crystal & case & method & Ge–N(leaving group) distance [Å] & magnitude of the imaginary vibrational frequency [cm^-1] \\
\hline
third transition state in the aqueous cleavage of the Ge-N bond of GeF3-NHGe(OH)3 (a cluster model of the oxidised surface of a nitride of Ge) by H2O2 (keeping its O-O bond) & 3 further explicit waters, etchant at 1 mol/L, associative path; at this point: 2 H transfers & B3LYP-D4/C-PCM & 1.891 & 939 \\